Computed values

HSEsol predicts that CaSiP2 in I-42d has a ΔE_f of -0.76 eV/atom.
r2SCAN+rVV10 gives Ca2Th2AsSe3 in I4/mmm a ΔE_f of -1.91 eV/atom.
Experiment gives MgGeO3 (phase not stated) a formation enthalpy of -1208.3 kJ/mol (298 K). DFT-r2SCAN gives post-perovskite MgGeO3 in Cmcm a ΔE_f of -2.21 eV/atom.
In experiments on VS (phase not stated), the formation enthalpy is -188 kJ/mol (298 K). DFT-r2SCAN predicts that vanadium monosulfide (VS) in No. 59 has a ΔE_f of -1.21 eV/atom.
r2SCAN+rVV10 gives Sr4As2Te in No. 122 a ΔE_f of -1.57 eV/atom.
r2SCAN+rVV10 gives CsAuTeS2 in No. 12 a ΔE_f of -0.57 eV/atom.
Experiment gives SnSe2 (P-3m1) a formation enthalpy of -124.7 kJ/mol (298 K). r2SCAN+rVV10 predicts that tin(IV) selenide (SnSe2) in No. 227 has a ΔE_f of -0.44 eV/atom.
DFT-r2SCAN predicts that Cu6PdO8 (copper palladium oxide) in No. 71 has a ΔE_f of -0.68 eV/atom.
vdW-DF-cx gives K2La2Se3 (potassium lanthanum selenide) in No. 166 a ΔE_f of -1.61 eV/atom.
HSE06+D3 predicts that Cs2MgGeSe4 in No. 134 has a ΔE_f of -1.09 eV/atom.
DFT-r2SCAN gives Ni9Sb8 in P-6m2 a ΔE_f of -0.21 eV/atom.
r2SCAN+rVV10 gives CuHg2Be2GaTe6 in No. 17 a ΔE_f of -0.30 eV/atom.